DFT results

Q: What does RPBE give for a neutral Se antisite on the Mo site (Se_Mo) in trigonal TiMoS2Se2 (P3m1) (supercell size: 24 atoms, reference: pure elements) (remark: doubtful: it includes the strain energy of another functional's geometry)?
A: The defect formation energy is 5.08 eV.